Simulation summary

Within optB88-vdW//rev-vdW-DF2, the reaction Ru(dmpd)2* → Ru(dmpd)* + dmpd* on Ru(0001) precovered with 5.0 H per nm² (1.59 nm² cell, dmpd: 2,4-dimethylpentadienyl) (remark: the same calculation in rev-vdW-DF2 missed its lab check on clean surfaces' barriers; the barrier may be far too high, as the path may not begin at the reactant's lowest pose; the search may have missed a lower arrangement of the layer; the clean surface's value is doubtful; the clean surface was searched harder than the layer; DFT didn't follow the whole path; the saddle is mainly another motion than the bond's breaking; it binds differently on the clean surface) is found to have a transition-state energy relative to that on the clean surface, both referenced to the gas phase of 0.63 eV.
the ALD surface step N₂H₄* + F* → NH₂NH* + HF* on Rh(111) with 9.9 nm⁻² of preadsorbed F (1.01 nm² of surface per periodic cell) was studied in optB88-vdW//rev-vdW-DF2 (remark: the same calculation in rev-vdW-DF2 missed its lab check on clean surfaces' barriers; it binds differently on the clean surface), where its transition-state energy relative to that on the clean surface, both referenced to the gas phase equals -0.83 eV.